First-principles data

Mg$_{4}$Hg$_{2}$SSe$_{5}$ (Cm, No. 8)
functional: DFT (PBEsol)
mean electron mass: 0.14 electron masses

Mg$_{4}$HgCdS$_{4}$Se$_{2}$ (Pm, No. 6)
functional: WC
mean electron mass: 0.15 electron masses

ZnCd$_{3}$MgTe$_{5}$ (R3m, No. 160)
functional: DFT-LDA
mean electron mass: 0.07 electron masses

PtSe$_{2}$Br$_{2}$ (C2/m, No. 12)
functional: HLE17
mean electron mass: 1.36 electron masses

WTiO$_{5}$ (Cm, No. 8)
functional: DFT (PBEsol)
mean electron mass: 0.71 electron masses

InGaSe2 (P3m1)
functional: DFT-LDA
remark: doubtful: the gap is so narrow that the bands may be inverted
mean electron mass: 0.07 electron masses

RuTaLiSi (F-43m, No. 216)
functional: vdW-DF-cx
mean electron mass: 0.34 electron masses

Ga$_{5}$P$_{3}$As$_{2}$ (Imm2, No. 44)
functional: DFT (PBEsol)
mean electron mass: 0.08 electron masses

B$_{5}$PAs$_{2}$Sb$_{2}$ (Imm2, No. 44)
functional: r2SCAN meta-GGA
mean electron mass: 0.37 electron masses

FeRuP$_{4}$ (P2/m, No. 10)
functional: DFT-LDA
remark: doubtful: the gap is so narrow that the bands may be inverted
mean electron mass: 1.26 electron masses

In3GaSb2As2 (Amm2)
functional: HISS+SOC
mean electron mass: 0.05 electron masses

Li4SSe (P4/mmm)
functional: vdW-DF2
mean electron mass: 0.39 electron masses

In3Ga2P5 (I-4m2)
functional: v2-sregTM
mean electron mass: 0.10 electron masses

Bi$_{2}$Ca$_{5}$O$_{2}$ (P4/mmm, No. 123)
functional: MS0
mean electron mass: 0.19 electron masses

Pb$_{8}$S$_{2}$TeSe$_{5}$ (I4/mmm, No. 139)
functional: r2SCAN meta-GGA
mean electron mass: 0.16 electron masses

AlScY$_{2}$O$_{6}$ (P2$_{1}$/c, No. 14)
functional: WC
mean electron mass: 1.26 electron masses